Computed values

formula; symmetry; case; theory; valence band maximum below the vacuum level [eV]
Li2PdO2(010); Immm; 7.6 Å film; HSE06@PBE; 5.46